DFT results

RPBE run on O_i at the CoSi₂(111)/3C-SiC(111) CSL interface (both surfaces Si-terminated), one solute atom per 1.10 nm², matched at 9:13 surface cells, rotated by 13.9°, SiC strained by 1.5% and 1.5% (remark: the same calculation in r2SCAN missed its lab check; an idealized interface, with no sites tried inside the SiC) finished: Rice-Wang change in cleavage work per impurity atom (negative when embrittling), impurity left on the CoSi₂ side of the cleaved interface = 0.01 eV
harmonic transition-state theory on r²SCAN+rVV10//rev-vdW-DF2 run on reaction SiH2N(CH3)2* → N(CH3)2* + SiH2* on Si/Ti-terminated C54-TiSi2(131) (axes a < b < c) (remark: the same calculation in rev-vdW-DF2 missed its lab check on barriers) finished: log10 of the forward rate constant in s⁻¹ at 200 °C = 10.0, log10 of the forward rate constant in s⁻¹ at 300 °C = 10.6, log10 of the forward rate constant in s⁻¹ at 400 °C = 11.0, log10 of the reverse rate coefficient in s⁻¹ per surface site at 300 °C, for unit coverages of the reacting species = 9.5
r²SCAN+rVV10 run on MoO2Cl2 adsorbed on a free monolayer of WS2, coverage 0.72 per nm², intact finished: adsorption-induced deformation energy of the surface = 0.00 eV, distortion energy of the adsorbate, E_dist,ads = 0.00 eV, interaction energy between the deformed adsorbate and the deformed surface = -0.41 eV, non-local van der Waals contribution to the adsorption energy = -0.30 eV, change in zero-point energy upon adsorption = 0.01 eV, highest-frequency harmonic mode of the adsorbate = 1031 cm-1
unimolecular rate theory on PBE0-D3(BJ) run on gaseous CoCp2, 10 Pa in 100 Pa of N2 (remark: the same calculation in ωB97M-V missed its lab check on main-group rates; a ground state's spin is unsure) finished: log10 of an upper bound on the total one-step unimolecular decomposition rate in s⁻¹ at 100 °C = -28.3, log10 of an upper bound on the total one-step unimolecular decomposition rate in s⁻¹ at 200 °C = -18.1, log10 of an upper bound on the total one-step unimolecular decomposition rate in s⁻¹ at 300 °C = -11.4, log10 of an upper bound on the total one-step unimolecular decomposition rate in s⁻¹ at 400 °C = -6.7, temperature giving an upper bound of 0.01 s⁻¹ on the total first-order rate constant for one-step unimolecular decomposition = 545 °C